Simulation summary

Calculations on CeIrIn5 (P4/mmm, tetragonal) with r2SCAN meta-GGA yield a largest local spin moment inside an integration sphere of 0.95 μB.

Calculations on CrMo2Se2S4 (R3m, rhombohedral) with r²SCAN+rVV10 yield a largest local spin moment inside an integration sphere of 2.05 μB.

Calculations on NaGdS2 (R-3m, rhombohedral) with r2SCAN meta-GGA yield a largest local spin moment inside an integration sphere of 6.97 μB.

Calculations on Sc2Cr4Si3C3 (C2/c, monoclinic) with r2SCAN meta-GGA yield a largest local spin moment inside an integration sphere of 1.28 μB and a stabilization energy of the best altermagnetic state over the best competing magnetic state of -46 meV per magnetic atom.

With r2SCAN meta-GGA, we obtain for Zr2MnGe2 (C2/m) a largest local spin moment inside an integration sphere of 3.18 μB.

With r2SCAN meta-GGA, we obtain for Ti2AuIn (Pmmn, orthorhombic) a largest local spin moment inside an integration sphere of 1.11 μB and a stabilization energy of the best altermagnetic state over the best competing magnetic state of -58 meV per magnetic atom.

Calculations on Rb2USCl5 (I4mm, tetragonal) with r²SCAN+U yield a largest local spin moment inside an integration sphere of 1.14 μB.

Calculations on Mn2NiRhN (P4/mmm) with r2SCAN meta-GGA yield a largest local spin moment inside an integration sphere of 3.12 μB and a stabilization energy of the best altermagnetic state over the best competing magnetic state of -45 meV per magnetic atom.

With r²SCAN+U, we obtain for Na2UF6 (P-3, trigonal) a largest local spin moment inside an integration sphere of 1.68 μB.

Calculations on Sc3Mg2Co (Cmmm) with r2SCAN meta-GGA yield a largest local spin moment inside an integration sphere of 0.69 μB.

Calculations on Bi2NiRuO8 (Cmmm) with r²SCAN+U yield a largest local spin moment inside an integration sphere of 1.65 μB.

Calculations on Mg2TaVO6 (P21/m, monoclinic) with r²SCAN+U yield a largest local spin moment inside an integration sphere of 1.52 μB and a stabilization energy of the best altermagnetic state over the best competing magnetic state of -1.5 meV per magnetic atom.

With r2SCAN meta-GGA, we obtain for NiPt6Ga2 (C2/m, monoclinic) a largest local spin moment inside an integration sphere of 1.04 μB.

Calculations on Rb3AgCu2F9 (P-1, triclinic) with r²SCAN+U yield a largest local spin moment inside an integration sphere of 0.79 μB.

With r2SCAN meta-GGA, we obtain for Sc2CoCuIn4 (Amm2, orthorhombic) a largest local spin moment inside an integration sphere of 0.81 μB.

With r²SCAN+rVV10, we obtain for Li2USnTe4 (P2/m, monoclinic) a largest local spin moment inside an integration sphere of 2.21 μB.

Calculations on Cs2PbPuSe4 (P2/m) with r²SCAN+rVV10 yield a largest local spin moment inside an integration sphere of 4.29 μB.

Calculations on InCrF3 (P-1, triclinic) with r²SCAN+U+rVV10 yield a largest local spin moment inside an integration sphere of 2.84 μB.

With r2SCAN meta-GGA, we obtain for HfMn2Ga4 (I4/mmm, tetragonal) a largest local spin moment inside an integration sphere of 3.26 μB.

Calculations on Co4IrS8 (C2/m, monoclinic) with r2SCAN meta-GGA yield a largest local spin moment inside an integration sphere of 0.34 μB.

With r²SCAN+U, we obtain for Sr4GaMoO8 (Cmmm, orthorhombic) a largest local spin moment inside an integration sphere of 0.52 μB.

With r2SCAN meta-GGA, we obtain for Fe3GaGe2 (P6/mmm) a largest local spin moment inside an integration sphere of 2.24 μB.

With r²SCAN+U+rVV10, we obtain for FeZrBr6 (C2/c, monoclinic) a largest local spin moment inside an integration sphere of 3.64 μB.

Calculations on Cs2LiCrI6 (P-3m1, trigonal) with r²SCAN+U+rVV10 yield a largest local spin moment inside an integration sphere of 3.20 μB.

With r2SCAN meta-GGA, we obtain for Y3CoNi2 (Pnma, orthorhombic) a largest local spin moment inside an integration sphere of 1.21 μB and a stabilization energy of the best altermagnetic state over the best competing magnetic state of -12 meV per magnetic atom.

With r2SCAN meta-GGA, we obtain for Hf4VSn3 (I4/mcm, tetragonal) a largest local spin moment inside an integration sphere of 1.92 μB.

With r2SCAN meta-GGA, we obtain for CeCuPb (P63/mmc, hexagonal) a largest local spin moment inside an integration sphere of 1.07 μB and a stabilization energy of the best altermagnetic state over the best competing magnetic state of -5.9 meV per magnetic atom.

Calculations on TiNbO4 (Cm) with r²SCAN+U yield a largest local spin moment inside an integration sphere of 0.59 μB.

With r²SCAN+U+rVV10, we obtain for K2MnBr4Cl2 (C2/m, monoclinic) a largest local spin moment inside an integration sphere of 3.35 μB.

Calculations on Cu2ZnO3 (Pmmn, orthorhombic) with r²SCAN+U yield a largest local spin moment inside an integration sphere of 0.63 μB and a stabilization energy of the best altermagnetic state over the best competing magnetic state of -60 meV per magnetic atom.

With r2SCAN meta-GGA, we obtain for Cm6OsO12 (R-3, rhombohedral) a largest local spin moment inside an integration sphere of 6.21 μB.

Calculations on Sr2Ni2ZrS5 (C2/m, monoclinic) with r2SCAN meta-GGA yield a largest local spin moment inside an integration sphere of 0.73 μB.